Computed values

the reaction 3 [MoF5]2(g) → Mo(s) + 5 MoF6(g) was studied in ωB97M-V with measured sublimation enthalpies (remark: this method missed its lab check), where its enthalpy of reaction at 298 K equals 3.06 eV.
the reaction 1/2 [RhCl(PF3)2]2(g) + 1/2 SiH4(g) → Rh(s) + 2 PF3(g) + 1/2 SiCl2(g) + H2(g) was studied in ωB97M(2) with measured sublimation enthalpies (remark: the same calculation in ωB97M-V missed its lab check), where its enthalpy of reaction at 298 K equals 1.06 eV.
Within ωB97M-V with measured sublimation enthalpies, the reaction Ru(acac)2(CO)2(g) + 18 H2O(g) → Ru(s) + 12 CO2(g) + 25 H2(g) (acac: acetylacetonate) (remark: this method missed its lab check) is found to have an enthalpy of reaction at 298 K of 7.94 eV.
the reaction IrH(PF3)4(g) + 1/16 chd(g) → Ir(s) + 4 PF3(g) + 3/8 CH4(g) (chd: 1,3-cyclohexadiene) was studied in ωB97M-V with measured sublimation enthalpies (remark: this method missed its lab check), where its enthalpy of reaction at 298 K equals 1.99 eV.